Calculated properties

Ni2Al3 [P-3m1, trigonal], interstitial P diffusion, at rest P takes a site of Al and pushes that atom out, in the fastest direction, within the (001) plane, under 1 bar each of PH3 and H2, as if the solution stayed dilute and no compound formed by r2SCAN+rVV10 + harmonic transition-state theory on rescaled r2SCAN geometries and vibrations (remark: not checked against measurements; one saddle of the network is mostly a move of host atoms, with an assumed prefactor; beyond the dilute limit, so only a formal value) → log10 P (permeability in atoms/m/s, T = 800 °C) 16.0
isolated slab of 4 cation layers cleaved from bulk brookite TiO2 parallel to (111), indexed on a 9.2 × 5.4 × 5.1 Å cell, with 7 H2O taken up on each face per 74 Å² cell by r2SCAN+rVV10 (remark: not checked against measurements) → (d_1,2 − d_bulk)/d_bulk for cation planes numbered from the surface (mean over both sides of the slab) 0.4 %, (d_2,3 − d_bulk)/d_bulk for cation planes numbered from the surface (mean over both sides of the slab) -0.2 %
gaseous ScCl3(NMe3), name: trichloro(trimethylamine)scandium by binary-encounter-Bethe (BEB) theory on Hartree-Fock orbitals with an ωB97M-V threshold (remark: not checked against measurements) → total ionisation cross section σ_ion for 12 eV electrons 0.153 Å², total ionisation cross section σ_ion for 15 eV electrons 2.41 Å², total ionisation cross section σ_ion for 20 eV electrons 7.35 Å², total ionisation cross section σ_ion for 30 eV electrons 14.5 Å², total ionisation cross section σ_ion for 50 eV electrons 20.5 Å², total ionisation cross section σ_ion for 70 eV electrons 21.8 Å²
a-Ga-Zn-O (cation ratio Ga:Zn = 5:1), O atom (bonded to 2 Ga and 1 Zn at 1.82 to 2.26 Å), defect-free, quenched sample 5 by r2SCAN (remark: such values missed their lab check; a learned potential made the glass; the sign means little, as η is near 1) → NQCC C_Q for ¹⁷O 3.08 MHz, asymmetry parameter η of the electric field gradient tensor 0.98
borosilicate glass with four B to 15 Si (modelled as Si30B8O72), one H2O molecule, at one cell's lowest site, centred 2.54 Å from the nearest atom of the undisturbed glass, closest contact H to O 2.02 Å by PBE0-D3(BJ) on r2SCAN+rVV10 geometries (remark: not checked against measurements; the glass is a bond-switching model) → binding energy of the dissolved species in the host (free gas as zero, negative if bound) -0.50 eV
a-In-Zn-O (cation ratio In:Zn = 1:5), Zn atom (neighbours O at 1.91, 1.96 and 2.13 Å; H at 1.79 Å; nearest metal Zn at 2.67 Å; 1.79 Å from the defect) at an O vacancy holding one H (charge -1; as H on metal; the missing O was bonded to 1 In and 3 Zn; nearest metals Zn at 1.8 Å, Zn at 2.0 Å, Zn at 2.2 Å, In at 2.7 Å and Zn at 3.0 Å) by r2SCAN (remark: such values missed their lab check; a learned potential made the glass; it may ionize in a larger cell; metals trap two of the electrons, and in HSE06 such forms are almost never as stable as charge +1; includes a lasting rearrangement of the glass) → ⁶⁷Zn NMR quadrupolar coupling parameter C_Q -25.0 MHz, asymmetry parameter η of the electric field gradient tensor 0.33
the aqueous cleavage of the Si-N bond of SiF3-NHSiH3 (a cluster model of silicon nitride) by HF2⁻, 6 further explicit waters, etchant at 1 mol/L, an alternative to the lowest path found, associative path by r2SCAN-D4/SMD//B3LYP-D4 (remark: this method missed its lab check; the vibrations don't confirm a saddle; ωB97M-V's Si-N barriers are far below those from measured etch rates) → overall free-energy barrier ΔG‡ (25 °C, largest climb from the reactants or any earlier minimum) 35.8 kJ mol⁻¹
Si(110), with one H on each top Si atom, etch step (*Si)(*SiH)Si(OH)2 + H2O(g) + H2O(g) → (*SiH)Si(OH)3 + *SiH + H2O(g) (H2O breaking the Si-Si back bond, with a second H2O as the proton's relay; once the site has reacted with 1 H2O), 1.25 nm² cell by HSE06-D3(BJ)//r2SCAN+rVV10 (remark: its k-points omit Γ, so the gap may be too wide; the relay never takes the proton; the saddle covers only a later part of the step) → calculated band gap of the thin slab at the transition state, including surface states 2.54 eV
wurtzite gallium mononitride [P6_3mc, hexagonal], Ca atom occupying a Ga lattice site, charge +1, spin 1, about Cs symmetry, nucleus: N with 4 Ga at 1.93 to 1.96 Å, 2.91 Å from the atom with the most spin, mean of 2 alike by r2SCAN on HSE06 geometries (remark: in a test radical the isotropic part was over 25% off the all-electron value) → isotropic ¹⁴N hfcc 2.05 MHz, axial part b of the ¹⁴N hyperfine interaction (A∥ = a_iso + 2b) 1.76 MHz
gaseous AsF4, name: arsenic tetrafluoride by G0W0@ωB97X-D3(BJ)//ωB97X-D3(BJ) (remark: not checked against measurements) → ionisation energy of occupied level 1, counted from the highest, degenerate levels grouped 11.7 eV, ionisation energy of occupied level 2, counted from the highest, degenerate levels grouped 15.7 eV, ionisation energy of occupied level 3, counted from the highest, degenerate levels grouped 16.1 eV, ionisation energy of occupied level 4, counted from the highest, degenerate levels grouped 16.4 eV, ionisation energy of occupied level 5, counted from the highest, degenerate levels grouped 17.1 eV, ionisation energy of occupied level 6, counted from the highest, degenerate levels grouped 18.0 eV
wurtzite ZnO [P63mc], Cu on Zn's site next to In on Zn's site, charge +1, spin 1/2, about C1 symmetry, nucleus: Cu with 4 O at 1.91 to 2.14 Å, part of the defect and with the most spin by DD-PBE0 on HSE06 geometries (remark: transition-metal guests' couplings missed their lab check; the orbital term is left out, and may be large) → ⁶³Cu anisotropic hyperfine constant b (A∥ = a + 2b) -282 MHz
reaction Co(CO)3(NO)* → Co(CO)2(NO)* + CO* on the Co/Si termination of CoSi(100) precovered by CH3 at 5.1 per nm², 1.17 nm² cell by harmonic transition-state theory on r2SCAN+rVV10//rev-vdW-DF2 (remark: the same calculation in rev-vdW-DF2 missed its lab check on clean surfaces' barriers; the barrier may be too high, as the path starts above the reactants' lowest state; the layer rearranges into a higher form than its reference, and a lower one may exist; any barrier to entering the layer is left out; the slab's lower magnetic state isn't used; may be too fast, as any rise to the separated fragments isn't counted) → log10 of the reactive uptake coefficient at 300 °C, excluding site blocking by the layer 0.0